[HSE] wurtzite CdS (P63mc), C on Cd's site (remark: a further charge may be stable): highest stable charge = 2 e, lowest stable charge = 0.00 e